DFT results

Compound	Case	Theory	Remark	Result
unfunctionalized GaN(10-10)	ordered monolayer of the thiol C4H10S (R-SH → RS* + H*, R = butyl, H* on a surface anion), 3.04 × 10¹⁴ molecules/cm², 1 per cell	rev-vdW-DF2	not checked against measurements	grafting energy per molecule from the vapour onto the ungrafted surface (favourable when negative) -3.00 eV; area-normalized reaction energy with respect to the uncoated substrate and the vapor (negative values favorable) -9.1 eV/nm²
aqueous conversion of [Ce(NO3)(H2O)8]³⁺ (tricapped trigonal prismatic, singlet, ligand bound by 1 O) to [Ce(NO3)(H2O)7]³⁺ (capped square antiprismatic, singlet, ligand bound by 2 O)	balanced by liquid water; ligand, in any protonation state: nitrate	r2SCAN-D4/SMD//B3LYP-D4 with no outer waters	not checked against measurements	standard-state Gibbs free energy change (25 °C) -16.3 kJ/mol
H-terminated Si(100)-(2×1) (one H per dimer atom)	band of the antisymmetric Si-C stretch of CH3 bonded to Si (mixed with the rock of CH3 bonded to Si; 2 modes per cell) at the reacting site after the step Si-H* + SiMe3(NMe2) → Si-SiMe3* + HNMe2, computational cell 1.2 nm² in area	rev-vdW-DF2	the product may have lower forms	harmonic freq. (intensity-weighted avg.) 676 cm-1
sphalerite (ZnS)	Ru_{i} center	HSE	-	distance between Ru and its nearest neighbor S in the +2 charge state 2.57 angstrom; distance between Ru and its nearest neighbor Zn in the +1 charge state 2.55 angstrom; distance between Ru and its nearest neighbor Zn in the 0 charge state 2.49 angstrom; distance between Ru and its nearest neighbor S in the -1 charge state 2.29 angstrom
m-HfO2(-111) surface without adsorbates	band of the Hf-Cl stretch of Cl bonded to Hf (one mode per cell) at the reacting site before the step HfCl3* → HfCl2* + Cl* (earlier: HfCl4 dissociates at its bond to Cl), computational cell 1.3 nm² in area	rev-vdW-DF2	-	mean length of the bonds involved in the stretch 2.319 angstrom
amorphous gallium-zinc oxide (1:2 Ga:Zn)	Ga atom (bonded to 4 O; 3.93 Å from the defect) at interstitial H (charge -1; as H on metal; nearest metals Ga at 1.7 Å, Zn at 1.7 Å, Ga at 2.6 Å, Zn at 2.9 Å and Zn at 3.3 Å)	HSE06 on r2SCAN geometries	such values missed their lab check; a learned potential made the glass; usually not the lowest form at this charge	⁷¹Ga QCC (C_Q) 18.7 MHz
fivefold site of ScF3(100)	reaction Sc* + 3 F* + 3 CF3COOH(g) → Sc vacancy + Sc(CF3COO)3(g) + 3 HF(g) at a top Sc atom (originally bonded to 5 F), periodic surface cell, 1.62 nm² in area	r2SCAN+rVV10	this method missed its lab check on which materials etch; includes a rearrangement of the surface; the vacancy's form may be peculiar to r2SCAN+rVV10	net reaction energy per atom removed 5.02 eV
the reaction SiCl4* → SiCl3* + Cl* on Si-terminated TaSi2(10-12) precovered with 11.8 Si per nm²	1.53 nm² cell	r2SCAN+rVV10//rev-vdW-DF2	the same calculation in rev-vdW-DF2 missed its lab check on clean surfaces' barriers; DFT didn't follow the whole path; it binds differently on the clean surface	transition-state energy relative to that on the clean surface, both referenced to the gas phase 0.03 eV
Si0.5Ge0.5(100)-(2×1), with one Cl on each dimer atom	etch step H(g) → H (on the site's neighbour Si), with none of the surface's bonds parted (the first reaction of H• near the Si-Si back bond of (*Si)2SiCl2; once the site has reacted with 1 Cl2), near the site: one Si that starts bonded to Si at 2.33, Si at 2.35, Si at 2.35 and Ge at 2.41 Å, 1.22 nm² cell	HSE06-D3(BJ)//r2SCAN+rVV10	not checked against measurements; includes the strain of a crowded layer; one random arrangement of the alloy	adsorption energy ΔE_ads of the unreacted species (more negative = more strongly bound) -0.03 eV; product energy relative to the separated reactants -0.68 eV
amorphous gallium-zinc oxide (1:5 Ga:Zn)	O atom (neighbours Ga at 1.88 Å (which has 4 O), Zn at 1.95 Å (4 O), Zn at 1.99 Å (4 O), Zn at 2.01 Å (5 O)), pristine, quenched model 3, 1 eV broadening, energies calibrated against the measured ZnO peak	r2SCAN with half a core hole	such values missed their lab check; a learned potential made the glass	oxygen K-edge XAS onset (0.25 Mb cross-section threshold) 532.53 eV; absorption-weighted mean photon energy ⟨E⟩ at the O K edge from 528 to 548 eV 539.50 eV; O K-edge XAS peak position (1st of 4 peaks) 534.6 eV; energy of the 2nd of 4 peaks in the O K-edge XANES 537.9 eV; energy of the 3rd of 4 absorption maxima at the oxygen K edge 540.1 eV; energy of the 4th of 4 peaks in the oxygen K-edge X-ray absorption spectrum 544.3 eV
process e⁻ + Fe(CO)4(PF3) → Fe(CO)3(PF3)⁻ + CO (DEA, gas phase)	-	r2SCAN-D4//ωB97X-D3(BJ)	not checked against measurements; the double hybrid and the other functionals disagree	thermochemical threshold at 0 K -0.81 eV
amorphous Al2O3 with 7.2 F per nm²	C atom (bonded to H and 2 C; one of 3 alike) of intact adsorbed pyridine, coverage 0.90 per nm²	r2SCAN ΔSCF on r2SCAN+rVV10 geometries	not checked against measurements; one small patch, and a learned potential made the glass; the surface is metastable, as it has a lower form	shift in C 1s binding energy relative to C with H and 2 C neighbours in gas-phase pyridine, averaged over 3 such atoms 1.24 eV; initial-state part of the C 1s shift (relative to C bonded to H and 2 C in gaseous pyridine, a mean over 3 such atoms) 1.98 eV; final-state (screening) part of the C 1s shift (relative to C bonded to H and 2 C in gaseous pyridine, a mean over 3 such atoms) -0.74 eV
hexagonal La2O3	F_{O}–N_{O} pair, q = 0, O sites with O–La = 2.73 Å (×6) and O–La = 2.37–2.45 Å (×4), respectively	r²SCAN	-	atoms-in-molecules (AIM) charge of one lanthanum atom 3.7 Å from the defect's center 2.02 e; mean Bader charge on 2 La atoms at 4.0 Å from the defect centre 2.09 e; mean Bader charge on 2 O atoms at 4.6 Å from the defect centre -1.37 e; atoms-in-molecules (AIM) charge of one oxygen atom 4.8 Å from the defect's center -1.36 e; atoms-in-molecules (AIM) charge of one oxygen atom 6.1 Å from the defect's center -1.36 e; atoms-in-molecules (AIM) charge of one lanthanum atom 6.6 Å from the defect's center 2.09 e
monoclinic Ga2O3	In_{Ga}–Si_{Ga} pair, charge +1, on the Ga site with 6 O at 1.94 to 2.07 Å and the Ga site with 4 O at 1.84 to 1.87 Å, atom: Si with 4 O at 1.64 to 1.66 Å, part of the defect	HSE06 ΔSCF on r2SCAN geometries	such values missed their lab check; the frozen core may make Si's shifts 10 to 20% too large	ΔE_B(Si 2p) relative to Si_Ga (q = +1) 0.00 eV
aqueous cleavage of the Ge-H bond of GeH3-H by HF2⁻ with NH4⁺	3 more waters included explicitly, 1 mol dm⁻³ etchant with its components already associated, proceeds directly with no adduct	ωB97M-V/SMD//B3LYP-D4	this method missed its lab check	electronic energy of the pre-reaction complex with respect to the separated reactants -12.0 kJ/mol; electronic energy of the transition state relative to the separated reactants (Ge-F forms, Ge-H breaks and H transfer) 87.3 kJ/mol; electronic energy of the post-reactive complex measured from the reactants at infinite separation -15.4 kJ/mol
amorphous indium-gallium oxide (1:5 In:Ga)	O atom (neighbours Ga at 1.87 Å (which has 5 O), In at 2.04 Å (4 O), In at 2.07 Å (6 O); 2.73 Å from the defect) at interstitial H (charge -1; as H on metal; nearest metals Ga at 1.6 Å, In at 2.0 Å, In at 3.3 Å, Ga at 3.4 Å and Ga at 3.5 Å)	r²SCAN	not checked against measurements; a learned potential made the glass; usually not the lowest form at this charge; without the cell's charged background, about 0.2 eV higher per unit of positive charge; with the core hole its sign may differ	O 1s binding energy shift in the initial-state approximation, relative to the O mean in the pristine film -0.13 eV; O 1s binding energy shift without final-state effects, relative to the same atom in the absence of the defect -0.27 eV